First-principles data

| formula | space group | method | result |
|---|---|---|---|
| RhPd3Ge4 | Pm | r2SCAN meta-GGA | unscreened free-electron (Drude) plasma energy 4.32 eV; smallest principal Drude plasma energy ħω_p 3.20 eV; energy of the lowest-lying plasmon 18.30 eV; solar absorptivity of the opaque material 45 %; visible transmittance T_vis at a film thickness of 10 nm 21 %; width of the hyperbolic region 0.00 eV |
| Cr4AlSiC2 | P-6m2 | r2SCAN meta-GGA | formation energy per atom -0.11 eV per atom |